First-principles data

NbWCo2 [Cmmm, no. 65] was studied in r2SCAN meta-GGA, where its magnetization M equals 0.00 μB/atom.

La10Co7Ga3 [Pmc21, no. 26] was studied in r2SCAN meta-GGA, where its magnetization M equals 0.00 μB/atom.

Within r2SCAN meta-GGA, ScTa3 [P63/mmc, no. 194] is found to have a magnetization M of 0.00 μB/atom.

Cs2KCr3H12 [R-3m] was studied in r2SCAN meta-GGA, where its magnetization M equals 0.00 μB/atom.

Within r2SCAN meta-GGA, GaTa3N6 [P21/m, no. 11] is found to have a magnetization M of 0.00 μB/atom.

Pt3AgO [C2/m] was studied in r2SCAN meta-GGA, where its magnetization M equals 0.00 μB/atom.

Within r²SCAN+rVV10, CdOI2 [P3, no. 143] is found to have a magnetization M of 0.00 μB/atom.

Within r2SCAN meta-GGA, Ag2Zn2SiO5 [Ibam, no. 72] is found to have a magnetization M of 0.00 μB/atom.

ScVWO7 [R-3m, no. 166] was studied in r²SCAN+rVV10, where its magnetization M equals 0.00 μB/atom.

Ruddlesden-Popper Sr2HfO4 [I4/mmm] was studied in r2SCAN meta-GGA, where its magnetization M equals 0.00 μB/atom.

Within r2SCAN meta-GGA, Mn2Cu3Ga [P-3m1, no. 164] is found to have a magnetization M of 0.00 μB/atom.

GeTeSe [P3m1, no. 156] was studied in r²SCAN+rVV10, where its magnetization M equals 0.00 μB/atom.

TiRuO4 [P21/c] was studied in r²SCAN+U, where its magnetization M equals 0.00 μB/atom.

LiY2ZrON3 [R3m, no. 160] was studied in r²SCAN+rVV10, where its magnetization M equals 0.00 μB/atom.

SrGa2S4 [Ama2, no. 40] was studied in r2SCAN meta-GGA, where its magnetization M equals 0.00 μB/atom.

ZrTi2Co [Pnma, no. 62] was studied in r2SCAN meta-GGA, where its magnetization M equals 0.00 μB/atom.

Cd2CoO4 [Fddd, no. 70] was studied in HSE06 hybrid DFT, where its magnetization M equals 0.00 μB/atom.

BaTaO2N [Pmc21] was studied in r²SCAN+rVV10, where its magnetization M equals 0.00 μB/atom.

Ni7O8 [Fm-3m, no. 225] was studied in HSE06 hybrid DFT, where its magnetization M equals 0.00 μB/atom.

Ga2Si [P2/c, no. 13] was studied in r2SCAN meta-GGA, where its magnetization M equals 0.00 μB/atom.

Within r2SCAN meta-GGA, SrCuSF [P4/nmm, no. 129] is found to have a magnetization M of 0.00 μB/atom.

Ru3AlSb4 [Cmc21] was studied in r²SCAN+rVV10, where its magnetization M equals 0.00 μB/atom.

Within r2SCAN meta-GGA, CaMnBeP2 [P4/nmm, no. 129] is found to have a magnetization M of 0.00 μB/atom.

MnIrB [Amm2, no. 38] was studied in r2SCAN meta-GGA, where its magnetization M equals 0.14 μB/atom.

Within r2SCAN meta-GGA, ordered Hg0.5Zn0.5Se [I-42d, no. 122] is found to have a magnetization M of 0.00 μB/atom.

RuTa2O7 [Cm] was studied in r²SCAN+rVV10, where its magnetization M equals 0.00 μB/atom.

Within r²SCAN+U+rVV10, CoThCl6 [P2/c, no. 13] (remark: the magnetic order is undecided) is found to have a magnetization M of 0.00 μB/atom.

Ag2ZnSb [P2/m, no. 10] was studied in r²SCAN+rVV10, where its magnetization M equals 0.00 μB/atom.

Cu2ZrO5 [P-1, no. 2] was studied in r2SCAN meta-GGA, where its magnetization M equals 0.00 μB/atom.

Within r2SCAN meta-GGA, PdGa2O3 [Pm, no. 6] (remark: the magnetic order is undecided) is found to have a magnetization M of 0.02 μB/atom.

Within r²SCAN+U, AlV2O5 [C2/c, no. 15] is found to have a magnetization M of 0.00 μB/atom.

Bi2CrS4 [P21/m] was studied in r²SCAN+rVV10 (remark: the magnetic order is undecided), where its magnetization M equals 0.09 μB/atom.